Within DFT (LDA), the (100) surface of SnBi [I-4m2] (18.6 Å film) is found to have a density of states within about 0.2 eV of the Fermi level of 0.486 states/eV per atom. Within DFT (LDA), a nanosheet of SiC [P-6m2, #187] (4 layers) is found to have a cleavage energy of 0.43 J/m².